First-principles data

formula & space group & system & functional & binding energy per atom relative to free atoms [eV/atom] \\
\hline
half-Heusler TiPtSn & - & at the r²SCAN equilibrium geometry & RPA & 5.39 \\
C54 titanium disilicide & Fddd & at the r²SCAN equilibrium geometry & RPA & 4.97 \\
pyrite-type silicon diarsenide & - & - & r2SCAN+rVV10 & 3.64 \\
hexagonal PtPb & - & - & r²SCAN & 4.53 \\